Simulation summary

HSE06 run on N-for-O substitution in the TiN(001)/a-HfO2/TiN(001) stack (excess O: 5.2 nm⁻²), 2.1 Å from the outermost atomic plane of the electrode at interface 1, coordinated by 1 Hf and 1 Ti, 8.6×10¹³ cm⁻² (remark: one site in one model; its own relaxation would lower it; not checked against measurements) finished: formation energy with the electron reservoir at the electrode Fermi level and N2 and O2 molecules as the atomic reservoirs = 4.11 eV
HSE06 on r2SCAN+rVV10 geometries run on Pca2₁ HfO2 with In on 6.25% and Ta on 6.25% of the cation sites, cell relaxed to zero stress, single Hf28In2Ta2O64 SQS, all units switched together through Pbcm, oxygen penetrating the cation planes finished: calculated band gap (at the transition state) = 5.33 eV